Relaxed structures from a DFT study of the Zn vacancy at the threading edge (a-type) dislocation in ZnO (P63mc)

They can include metastable forms and reference structures, such as a clean host or a free molecule. Learned potentials proposed many of the starting structures, and made any amorphous part.

The defect in the dipole's cell (O340Zn339, charge -2), relaxed in r2SCAN:
679
Lattice="27.3351 0 0 1.646 28.0585 -0.0001 0 0 10.4225" pbc="T T T"
Zn 12.841 0.445 -0.001
Zn 2.583 0.541 0.004
Zn 9.412 0.636 0.006
Zn 6.012 0.669 0.008
Zn 0.815 3.105 0
Zn 4.273 3.324 0.001
Zn 11.152 3.252 0.001
Zn 7.71 3.442 0.006
Zn 11.975 8.848 0.001
Zn 6.179 9.248 0.015
Zn 9.094 9.178 0.025
Zn 4.565 12.004 0.002
Zn 10.727 11.953 0.004
Zn 7.664 12.116 0.019
Zn 6.088 14.928 0.012
Zn 9.224 14.915 0.013
Zn 4.494 17.723 0.006
Zn 10.803 17.71 0.007
Zn 7.652 17.766 0.013
Zn 6.035 20.55 0.008
Zn 9.266 20.549 0.009
Zn 4.292 23.24 -0.001
Zn 7.653 23.289 0.005
Zn 11.006 23.253 0.001
Zn 5.959 25.978 0.005
Zn 9.352 25.998 0.006
O 19.85 17.039 1.817
O 22.762 17.035 1.817
O 18.655 20.161 1.812
O 23.942 20.155 1.809
O 19.765 11.275 1.945
O 22.871 11.277 1.945
O 21.311 14.079 1.903
O 18.284 14.25 1.916
O 24.34 14.251 1.915
O 15.287 14.528 1.941
O 27.335 14.543 1.938
O 16.892 17.362 1.91
O 25.72 17.364 1.907
O 1.407 17.586 1.947
O 13.874 17.571 1.949
O 15.585 20.365 1.935
O 27.017 20.359 1.933
O 21.293 22.765 1.877
O 19.642 0.174 1.982
O 23.027 0.201 1.984
O 16.261 0.252 1.985
O 26.464 0.335 1.989
O 12.837 0.434 1.993
O 2.584 0.521 1.997
O 9.409 0.632 2.003
O 6.013 0.662 2.005
O 17.964 2.916 1.987
O 21.334 2.886 1.986
O 24.721 2.943 1.988
O 14.579 3.032 1.992
O 0.815 3.087 1.994
O 11.152 3.239 2.002
O 4.269 3.301 2.004
O 7.709 3.461 2.019
O 19.669 5.627 1.982
O 23.004 5.632 1.982
O 16.335 5.704 1.985
O 26.359 5.722 1.985
O 2.421 5.904 1.989
O 12.973 5.862 1.991
O 9.537 6.143 2.008
O 5.885 6.219 2.009
O 21.326 8.42 1.967
O 18.141 8.476 1.969
O 24.514 8.482 1.968
O 15.008 8.636 1.972
O 27.649 8.656 1.971
O 3.348 8.898 1.967
O 11.963 8.852 1.973
O 9.116 9.226 1.968
O 6.18 9.285 1.957
O 16.699 11.45 1.954
O 25.937 11.459 1.953
O 1.61 11.717 1.96
O 13.687 11.688 1.962
O 4.561 12.016 1.961
O 10.737 11.971 1.965
O 7.665 12.127 1.973
O 2.998 14.792 1.959
O 12.292 14.762 1.961
O 6.089 14.93 1.974
O 9.224 14.919 1.974
O 4.504 17.721 1.97
O 10.795 17.711 1.971
O 7.653 17.763 1.978
O 2.833 20.475 1.963
O 6.041 20.542 1.977
O 9.26 20.542 1.978
O 12.454 20.477 1.966
O 17.795 22.895 1.968
O 24.792 22.874 1.965
O 14.356 23.127 1.969
O 28.253 23.097 1.966
O 4.303 23.227 1.981
O 10.996 23.244 1.983
O 7.654 23.277 1.987
O 19.599 25.53 1.974
O 22.979 25.512 1.973
O 26.421 25.648 1.978
O 16.169 25.702 1.98
O 2.543 25.833 1.985
O 12.739 25.9 1.989
O 5.962 25.965 1.993
O 9.349 25.988 1.995
Zn 21.305 15.935 2.488
Zn 18.281 16.121 2.525
Zn 24.334 16.121 2.523
Zn 19.93 18.846 2.468
Zn 22.668 18.842 2.468
Zn 17.083 19.236 2.518
Zn 25.516 19.236 2.515
Zn 22.942 21.747 2.548
Zn 19.65 21.751 2.55
Zn 26.543 22.174 2.549
Zn 19.642 2.042 2.604
Zn 16.248 2.125 2.606
Zn 23.037 2.073 2.605
Zn 26.464 2.211 2.608
Zn 12.824 2.315 2.61
Zn 2.585 2.404 2.614
Zn 9.387 2.524 2.616
Zn 6.021 2.554 2.618
Zn 17.986 4.785 2.609
Zn 21.337 4.755 2.608
Zn 24.698 4.814 2.609
Zn 14.623 4.903 2.611
Zn 0.757 4.959 2.611
Zn 11.207 5.112 2.617
Zn 4.206 5.176 2.619
Zn 7.704 5.367 2.623
Zn 19.719 7.494 2.608
Zn 22.936 7.5 2.608
Zn 16.529 7.564 2.611
Zn 26.131 7.581 2.61
Zn 1.917 7.723 2.611
Zn 13.412 7.693 2.613
Zn 4.919 7.922 2.615
Zn 10.39 7.873 2.619
Zn 18.18 10.339 2.598
Zn 21.318 10.285 2.594
Zn 24.458 10.346 2.597
Zn 15.115 10.499 2.602
Zn 27.527 10.518 2.601
Zn 12.108 10.711 2.605
Zn 3.195 10.752 2.602
Zn 6.138 11.113 2.626
Zn 9.159 11.063 2.63
Zn 19.746 13.135 2.57
Zn 22.878 13.137 2.569
Zn 16.701 13.318 2.577
Zn 25.927 13.328 2.575
Zn 1.58 13.583 2.59
Zn 13.713 13.556 2.591
Zn 10.714 13.82 2.614
Zn 4.58 13.861 2.614
Zn 7.653 13.968 2.627
Zn 15.325 16.4 2.572
Zn 27.293 16.414 2.57
Zn 2.986 16.649 2.601
Zn 12.301 16.62 2.602
Zn 6.086 16.783 2.618
Zn 9.213 16.772 2.618
Zn 1.27 19.446 2.582
Zn 14.007 19.431 2.585
Zn 4.444 19.582 2.603
Zn 7.65 19.624 2.611
Zn 10.849 19.571 2.605
Zn 16.054 22.182 2.552
Zn 2.625 22.331 2.584
Zn 12.664 22.331 2.587
Zn 5.985 22.407 2.602
Zn 9.322 22.406 2.604
Zn 21.284 24.594 2.556
Zn 17.857 24.747 2.569
Zn 24.717 24.724 2.568
Zn 14.419 24.99 2.591
Zn 28.182 24.958 2.589
Zn 4.276 25.097 2.602
Zn 7.66 25.147 2.61
Zn 11.029 25.112 2.606
Zn 19.582 27.398 2.592
Zn 22.983 27.379 2.592
Zn 26.415 27.517 2.598
Zn 16.16 27.575 2.598
Zn 2.54 27.708 2.605
Zn 5.973 27.844 2.612
Zn 12.73 27.778 2.607
Zn 9.351 27.866 2.616
Zn 7.629 8.39 2.805
O 21.3 20.24 2.849
O 21.304 15.861 4.44
O 19.691 18.665 4.418
O 22.91 18.662 4.417
O 19.732 13.096 4.529
O 22.89 13.099 4.529
O 16.658 13.268 4.54
O 25.969 13.279 4.539
O 18.196 16.021 4.478
O 24.418 16.023 4.476
O 15.287 16.373 4.541
O 27.33 16.389 4.539
O 16.982 19.215 4.49
O 25.62 19.218 4.487
O 16.247 2.145 4.596
O 19.642 2.063 4.593
O 23.038 2.095 4.594
O 26.468 2.242 4.596
O 12.82 2.339 4.602
O 2.589 2.429 4.604
O 9.388 2.53 4.612
O 6.019 2.559 4.613
O 17.986 4.797 4.59
O 21.337 4.768 4.589
O 24.698 4.829 4.59
O 14.622 4.916 4.595
O 0.758 4.977 4.594
O 11.202 5.127 4.606
O 4.215 5.193 4.607
O 7.712 5.328 4.625
O 19.718 7.491 4.576
O 22.935 7.498 4.575
O 16.527 7.558 4.577
O 26.13 7.577 4.575
O 1.914 7.719 4.573
O 13.408 7.687 4.577
O 4.9 7.918 4.57
O 10.392 7.87 4.578
O 7.612 8.066 4.639
O 18.169 10.317 4.561
O 21.317 10.267 4.558
O 24.467 10.326 4.56
O 15.094 10.474 4.568
O 27.544 10.494 4.566
O 3.206 10.747 4.569
O 12.092 10.7 4.574
O 9.131 11.001 4.58
O 6.159 11.061 4.573
O 13.684 13.534 4.562
O 1.607 13.564 4.559
O 4.602 13.836 4.573
O 10.688 13.79 4.576
O 7.652 13.94 4.582
O 3.011 16.63 4.568
O 12.274 16.599 4.57
O 6.094 16.768 4.582
O 9.202 16.756 4.583
O 1.316 19.434 4.557
O 13.961 19.418 4.56
O 4.462 19.577 4.578
O 7.65 19.621 4.585
O 10.831 19.564 4.58
O 19.432 21.917 4.577
O 23.153 21.91 4.578
O 15.993 22.199 4.561
O 26.603 22.197 4.558
O 2.648 22.347 4.578
O 12.64 22.344 4.581
O 5.991 22.418 4.589
O 9.315 22.417 4.59
O 21.284 24.577 4.577
O 17.834 24.816 4.57
O 24.742 24.797 4.569
O 14.403 25.023 4.585
O 28.197 24.997 4.582
O 4.283 25.123 4.592
O 11.021 25.134 4.595
O 7.66 25.168 4.598
O 19.583 27.417 4.59
O 22.982 27.399 4.589
O 16.151 27.612 4.592
O 26.425 27.56 4.589
O 2.546 27.742 4.596
O 12.724 27.802 4.6
O 5.974 27.866 4.603
O 9.348 27.884 4.605
Zn 21.301 19.743 4.813
Zn 19.817 16.916 5.141
Zn 22.794 16.912 5.138
Zn 16.914 17.367 5.131
Zn 25.696 17.371 5.129
Zn 16.268 0.248 5.203
Zn 19.641 0.169 5.204
Zn 23.019 0.2 5.203
Zn 12.841 0.446 5.209
Zn 26.46 0.353 5.208
Zn 2.583 0.541 5.215
Zn 9.412 0.636 5.217
Zn 6.012 0.669 5.219
Zn 17.965 2.92 5.21
Zn 21.332 2.891 5.21
Zn 14.582 3.038 5.209
Zn 24.717 2.952 5.209
Zn 0.814 3.104 5.211
Zn 4.273 3.323 5.212
Zn 11.152 3.252 5.211
Zn 7.71 3.442 5.217
Zn 19.668 5.628 5.207
Zn 23.003 5.636 5.206
Zn 16.332 5.703 5.204
Zn 26.362 5.725 5.201
Zn 2.441 5.91 5.187
Zn 12.961 5.862 5.194
Zn 9.503 6.165 5.178
Zn 5.943 6.272 5.167
Zn 21.325 8.418 5.206
Zn 18.142 8.469 5.207
Zn 24.511 8.477 5.206
Zn 15.011 8.623 5.208
Zn 27.643 8.644 5.207
Zn 11.975 8.847 5.212
Zn 3.328 8.898 5.209
Zn 6.179 9.248 5.227
Zn 9.094 9.177 5.237
Zn 19.76 11.268 5.195
Zn 22.872 11.27 5.195
Zn 16.691 11.434 5.198
Zn 25.943 11.445 5.197
Zn 1.604 11.715 5.2
Zn 13.688 11.684 5.202
Zn 4.566 12.002 5.213
Zn 10.726 11.952 5.215
Zn 7.664 12.115 5.23
Zn 21.311 14.067 5.16
Zn 18.259 14.219 5.174
Zn 24.364 14.221 5.174
Zn 15.288 14.527 5.179
Zn 27.333 14.544 5.177
Zn 3 14.786 5.205
Zn 12.288 14.753 5.207
Zn 6.089 14.927 5.224
Zn 9.223 14.915 5.224
Zn 1.398 17.583 5.194
Zn 13.882 17.566 5.196
Zn 4.499 17.723 5.217
Zn 10.798 17.71 5.218
Zn 7.652 17.766 5.224
Zn 18.63 20.119 5.158
Zn 23.97 20.115 5.157
Zn 15.585 20.36 5.19
Zn 27.018 20.359 5.188
Zn 2.83 20.485 5.208
Zn 12.457 20.483 5.211
Zn 6.039 20.552 5.22
Zn 9.262 20.551 5.221
Zn 21.291 22.633 5.203
Zn 17.79 22.914 5.162
Zn 24.799 22.898 5.164
Zn 14.367 23.138 5.198
Zn 28.242 23.113 5.196
Zn 4.296 23.244 5.211
Zn 7.653 23.291 5.217
Zn 11.003 23.256 5.212
Zn 19.61 25.496 5.18
Zn 22.966 25.48 5.179
Zn 16.177 25.71 5.197
Zn 26.413 25.661 5.196
Zn 2.536 25.853 5.209
Zn 12.746 25.91 5.21
Zn 5.959 25.98 5.216
Zn 9.351 26 5.217
O 21.305 19.936 6.702
O 21.311 14.084 7.108
O 18.273 14.247 7.132
O 24.352 14.247 7.131
O 27.338 14.539 7.149
O 19.832 16.997 7.066
O 22.782 16.989 7.062
O 16.884 17.361 7.106
O 25.729 17.362 7.103
O 18.565 20.209 7.095
O 24.037 20.202 7.093
O 27.029 20.35 7.149
O 19.642 0.172 7.194
O 23.027 0.2 7.195
O 16.261 0.25 7.196
O 26.467 0.339 7.199
O 12.835 0.438 7.204
O 2.585 0.522 7.208
O 9.408 0.632 7.214
O 6.013 0.663 7.216
O 17.965 2.916 7.199
O 21.333 2.886 7.198
O 24.72 2.942 7.199
O 14.579 3.031 7.203
O 0.816 3.088 7.205
O 11.152 3.24 7.213
O 4.269 3.301 7.215
O 7.709 3.461 7.23
O 19.669 5.627 7.194
O 23.003 5.632 7.194
O 16.335 5.703 7.196
O 26.358 5.722 7.196
O 2.421 5.903 7.201
O 12.973 5.861 7.202
O 9.537 6.143 7.219
O 5.886 6.219 7.221
O 21.326 8.422 7.178
O 18.141 8.476 7.18
O 24.513 8.483 7.18
O 15.007 8.634 7.184
O 27.65 8.654 7.183
O 3.348 8.897 7.179
O 11.963 8.851 7.185
O 9.116 9.225 7.179
O 6.181 9.284 7.168
O 19.764 11.277 7.157
O 22.871 11.279 7.156
O 16.697 11.446 7.166
O 25.939 11.455 7.164
O 1.611 11.715 7.171
O 13.686 11.686 7.173
O 4.562 12.015 7.172
O 10.736 11.97 7.177
O 7.665 12.127 7.184
O 15.284 14.524 7.152
O 3.001 14.79 7.17
O 12.29 14.761 7.173
O 6.09 14.929 7.185
O 9.224 14.918 7.186
O 1.414 17.584 7.16
O 13.868 17.569 7.163
O 4.506 17.721 7.182
O 10.793 17.711 7.183
O 7.653 17.763 7.189
O 15.574 20.355 7.152
O 2.84 20.477 7.175
O 6.042 20.543 7.189
O 9.258 20.543 7.19
O 12.448 20.478 7.177
O 21.29 22.726 7.197
O 17.764 22.939 7.152
O 24.824 22.919 7.152
O 14.353 23.128 7.181
O 28.256 23.098 7.178
O 4.304 23.228 7.192
O 10.995 23.245 7.194
O 7.654 23.278 7.198
O 19.598 25.525 7.177
O 22.98 25.507 7.176
O 16.162 25.712 7.189
O 26.429 25.659 7.187
O 2.544 25.835 7.196
O 12.737 25.901 7.2
O 5.963 25.965 7.205
O 9.349 25.989 7.207
Zn 19.968 18.899 7.643
Zn 22.639 18.887 7.637
Zn 21.306 15.94 7.749
Zn 19.481 21.873 7.696
Zn 23.098 21.858 7.691
Zn 19.642 2.041 7.816
Zn 16.249 2.124 7.817
Zn 23.036 2.072 7.816
Zn 26.464 2.214 7.82
Zn 12.823 2.318 7.822
Zn 2.585 2.404 7.825
Zn 9.387 2.524 7.828
Zn 6.021 2.554 7.83
Zn 17.987 4.785 7.82
Zn 21.336 4.755 7.82
Zn 24.697 4.814 7.82
Zn 14.624 4.903 7.822
Zn 0.757 4.96 7.822
Zn 11.207 5.113 7.828
Zn 4.207 5.176 7.83
Zn 7.704 5.367 7.834
Zn 19.719 7.494 7.819
Zn 22.935 7.5 7.819
Zn 16.529 7.563 7.822
Zn 26.131 7.581 7.821
Zn 1.917 7.722 7.823
Zn 13.411 7.692 7.825
Zn 4.92 7.921 7.827
Zn 10.39 7.873 7.831
Zn 18.181 10.34 7.81
Zn 21.318 10.288 7.806
Zn 24.457 10.347 7.809
Zn 15.113 10.497 7.815
Zn 27.529 10.515 7.814
Zn 12.108 10.709 7.816
Zn 3.196 10.751 7.813
Zn 6.139 11.112 7.837
Zn 9.159 11.062 7.841
Zn 19.748 13.142 7.779
Zn 22.876 13.143 7.778
Zn 16.694 13.313 7.794
Zn 25.934 13.321 7.792
Zn 1.584 13.581 7.802
Zn 13.71 13.553 7.803
Zn 10.712 13.819 7.826
Zn 4.582 13.86 7.826
Zn 7.653 13.967 7.838
Zn 18.262 16.119 7.767
Zn 24.354 16.117 7.766
Zn 15.321 16.397 7.78
Zn 27.297 16.411 7.777
Zn 2.991 16.646 7.814
Zn 12.296 16.618 7.815
Zn 6.087 16.782 7.829
Zn 9.211 16.771 7.83
Zn 17.056 19.21 7.796
Zn 25.548 19.209 7.795
Zn 1.284 19.442 7.8
Zn 13.994 19.428 7.802
Zn 4.448 19.581 7.817
Zn 7.65 19.624 7.824
Zn 10.845 19.57 7.819
Zn 16.044 22.173 7.766
Zn 26.552 22.166 7.763
Zn 2.627 22.332 7.798
Zn 12.661 22.332 7.801
Zn 5.986 22.408 7.814
Zn 9.321 22.407 7.816
Zn 21.285 24.605 7.781
Zn 17.845 24.779 7.796
Zn 24.73 24.756 7.795
Zn 14.416 24.991 7.804
Zn 28.184 24.96 7.802
Zn 4.277 25.098 7.814
Zn 7.66 25.148 7.822
Zn 11.028 25.113 7.818
Zn 19.583 27.395 7.803
Zn 22.982 27.376 7.803
Zn 26.419 27.527 7.81
Zn 16.156 27.583 7.811
Zn 2.541 27.709 7.817
Zn 5.973 27.845 7.824
Zn 12.729 27.779 7.819
Zn 9.351 27.866 7.827
Zn 7.629 8.389 8.016
O 19.872 18.766 9.523
O 22.728 18.757 9.518
O 19.736 13.096 9.738
O 22.886 13.098 9.737
O 21.305 15.863 9.692
O 18.236 16.055 9.719
O 24.379 16.055 9.717
O 27.312 16.394 9.748
O 25.547 19.22 9.749
O 19.451 21.969 9.716
O 23.131 21.961 9.712
O 16.245 2.148 9.806
O 19.642 2.064 9.805
O 23.039 2.098 9.804
O 26.468 2.241 9.808
O 12.819 2.339 9.813
O 2.589 2.428 9.816
O 9.388 2.53 9.824
O 6.019 2.559 9.824
O 17.986 4.798 9.802
O 21.337 4.769 9.8
O 24.698 4.83 9.801
O 14.622 4.917 9.806
O 0.759 4.978 9.806
O 11.202 5.128 9.818
O 4.215 5.194 9.819
O 7.712 5.328 9.837
O 19.718 7.491 9.787
O 22.936 7.498 9.787
O 16.526 7.559 9.788
O 26.131 7.579 9.786
O 1.913 7.721 9.785
O 13.409 7.689 9.789
O 4.9 7.919 9.781
O 10.393 7.871 9.79
O 18.169 10.319 9.773
O 21.317 10.266 9.769
O 24.467 10.327 9.772
O 15.099 10.48 9.78
O 27.54 10.499 9.779
O 3.205 10.749 9.781
O 12.094 10.702 9.785
O 9.132 11.002 9.791
O 6.159 11.062 9.784
O 16.673 13.281 9.757
O 25.955 13.291 9.756
O 13.691 13.537 9.774
O 1.601 13.567 9.772
O 4.599 13.838 9.785
O 10.691 13.792 9.788
O 7.652 13.941 9.793
O 15.305 16.378 9.751
O 3.002 16.633 9.781
O 12.283 16.602 9.783
O 6.091 16.77 9.794
O 9.205 16.757 9.794
O 17.053 19.218 9.751
O 1.288 19.439 9.774
O 13.989 19.423 9.776
O 4.452 19.578 9.792
O 7.65 19.621 9.798
O 10.841 19.565 9.793
O 16.01 22.206 9.771
O 26.586 22.203 9.768
O 2.643 22.346 9.791
O 12.645 22.343 9.793
O 5.989 22.417 9.801
O 9.316 22.416 9.802
O 21.284 24.632 9.779
O 17.835 24.811 9.793
O 24.74 24.792 9.792
O 14.404 25.021 9.797
O 28.197 24.995 9.794
O 4.283 25.121 9.804
O 11.021 25.133 9.806
O 7.66 25.166 9.809
O 19.579 27.426 9.799
O 22.986 27.408 9.798
O 16.149 27.61 9.805
O 26.426 27.558 9.802
O 2.546 27.74 9.808
O 12.724 27.8 9.812
O 5.974 27.865 9.815
O 9.348 27.883 9.817
O 7.612 8.067 9.851
Zn 19.864 17.062 10.27
Zn 22.75 17.055 10.271
Zn 18.84 20.126 10.285
Zn 23.753 20.12 10.284
Zn 21.292 22.651 10.306
Zn 19.641 0.169 10.414
Zn 23.022 0.203 10.415
Zn 16.265 0.251 10.415
Zn 26.46 0.352 10.421
Zn 17.965 2.92 10.421
Zn 21.332 2.891 10.421
Zn 14.581 3.039 10.421
Zn 24.718 2.953 10.42
Zn 19.668 5.629 10.418
Zn 23.003 5.636 10.418
Zn 16.332 5.704 10.415
Zn 26.363 5.727 10.412
Zn 2.441 5.911 10.399
Zn 12.961 5.864 10.405
Zn 9.503 6.165 10.39
Zn 5.942 6.273 10.379
Zn 21.325 8.418 10.417
Zn 18.142 8.471 10.418
Zn 24.511 8.479 10.417
Zn 15.012 8.628 10.419
Zn 27.642 8.648 10.418
Zn 3.328 8.899 10.42
Zn 19.761 11.27 10.405
Zn 22.872 11.273 10.405
Zn 16.696 11.444 10.408
Zn 25.938 11.454 10.408
Zn 1.603 11.718 10.412
Zn 13.69 11.686 10.413
Zn 21.311 14.072 10.373
Zn 18.281 14.243 10.378
Zn 24.343 14.243 10.377
Zn 15.295 14.532 10.39
Zn 27.326 14.549 10.389
Zn 2.996 14.788 10.417
Zn 12.292 14.754 10.418
Zn 16.932 17.373 10.358
Zn 25.68 17.377 10.356
Zn 1.385 17.585 10.404
Zn 13.895 17.568 10.405
Zn 15.636 20.359 10.394
Zn 26.966 20.357 10.392
Zn 2.812 20.481 10.419
Zn 12.474 20.479 10.421
Zn 17.816 22.899 10.411
Zn 24.772 22.881 10.408
Zn 14.378 23.132 10.407
Zn 28.231 23.108 10.405
Zn 19.608 25.505 10.4
Zn 22.968 25.488 10.4
Zn 16.178 25.706 10.412
Zn 26.412 25.657 10.411
Zn 2.535 25.85 10.42
Zn 12.747 25.908 10.421
